1. bare TiN(100), surface Ti atom (bonded to 5 N, and to N of the adsorbate; level with the adsorbate-free surface's top heavy atom; one of 2 alike) beside the adsorbed product of the step SiMe2(NMe2)2 → SiMe2(NMe2)* + NMe2*, coverage 0.86 per nm²: r2SCAN+rVV10 (remark: the product may have lower forms) shortest Ti–N bond 2.12 Å, d_max(Ti–N) 2.13 Å, Ti–N(ads) bond length 2.32 Å